DFT results

r2SCAN meta-GGA gives the (110) surface of Zr3Sb in P42/n a surface energy γ of 1.35 J m-2.

r2SCAN+rVV10 predicts that a (012)-oriented surface of K$_2$CuVSe$_4$ in Fddd, orthorhombic has a surface energy γ of 0.29 J m-2.

r2SCAN meta-GGA gives a (010)-oriented surface of Sr$_5$NiPd$_2$Zn$_2$ in Cmc2$_1$, orthorhombic (NM calculation) a surface energy γ of 0.36 J m-2.

r2SCAN meta-GGA predicts that a (331)-oriented surface of Ru$_2$HfSi in Fm$\bar{3}$m, cubic has a surface energy γ of 2.71 J m-2.

r2SCAN meta-GGA gives a (11$\bar{2}$0)-oriented surface of Mg$_2$Be$_{17}$ in R$\bar{3}$m, rhombohedral a surface energy γ of 1.71 J m-2.

r2SCAN+rVV10 predicts that a (10$\bar{1}$1)-oriented surface of BaGe$_3$ in P6$_3$/mmc, hexagonal has a surface energy γ of 0.55 J m-2.

r2SCAN+rVV10 gives the (11-2) surface of CuNi3Te4 in C2/m (no spin) a surface energy γ of 0.46 J m-2.

r2SCAN meta-GGA predicts that the (201) surface of Mg8Zn8Sn7Ge9AsN31 in P1 (remark: may be polar) has a surface energy γ of 1.64 J m-2.

r2SCAN+rVV10 predicts that a (101)-oriented surface of Ba$_5$Sn$_3$O in I4/mcm, tetragonal has a surface energy γ of 0.61 J m-2.

r2SCAN meta-GGA predicts that a (170)-oriented surface of PrPtGa$_2$ in Cmcm, orthorhombic has a surface energy γ of 1.23 J m-2.

r2SCAN meta-GGA gives a (110)-oriented surface of Rh$_3$Nb$_4$O$_{14}$ in P4$_2$/mnm, tetragonal a surface energy γ of 0.89 J m-2.

r2SCAN meta-GGA gives a (501)-oriented surface of AcNi$_2$As$_2$ in Imm2, orthorhombic (NM calculation) a surface energy γ of 0.97 J m-2.

r2SCAN meta-GGA predicts that a (11$\bar{2}$2)-oriented surface of SrCo$_2$F$_6$ in P$\bar{3}$1m, trigonal has a surface energy γ of 0.61 J m-2.

r2SCAN+rVV10 predicts that a (211)-oriented surface of Ti$_3$Ta$_3$Ru$_8$Sn$_2$ in Pm$\bar{3}$m, cubic has a surface energy γ of 2.41 J m-2.

r2SCAN meta-GGA gives the (001) surface of Fe3GaB4 in Pmmm a surface energy γ of 1.44 J m-2.

r2SCAN meta-GGA predicts that a (100)-oriented surface of TlAgMgHgS$_4$ in I$\bar{4}$, tetragonal has a surface energy γ of 0.52 J m-2.

r2SCAN meta-GGA predicts that a (10$\bar{3}$)-oriented surface of MnFe$_3$Ga in P2$_1$/m, monoclinic has a surface energy γ of 1.90 J m-2.

r2SCAN meta-GGA gives a (100)-oriented surface of ZnSi$_3$C$_2$N$_2$ in P$\bar{4}$m2, tetragonal (remark: may be polar) a surface energy γ of 2.82 J m-2.

r2SCAN meta-GGA gives a (11$\bar{2}$)-oriented surface of hafnium titanate in C2, monoclinic a surface energy γ of 0.88 J m-2.

r2SCAN meta-GGA predicts that a (012)-oriented surface of NaTaPd$_6$ in Pmmn, orthorhombic has a surface energy γ of 1.12 J m-2.

r2SCAN meta-GGA gives a (101)-oriented surface of Mn$_6$Fe$_2$NbN$_9$ in C2/m, monoclinic a surface energy γ of 0.88 J m-2.

r2SCAN+U+rVV10 predicts that the (11-1) surface of CaCuGe2O6 in C2/c has a surface energy γ of 1.05 J m-2.

r2SCAN+rVV10 predicts that a (100)-oriented surface of silicon diiodide in Pnma, orthorhombic has a surface energy γ of 0.14 J m-2.

r2SCAN meta-GGA predicts that a (010)-oriented surface of antiferroelectric potassium cyanide has a surface energy γ of 0.13 J m-2.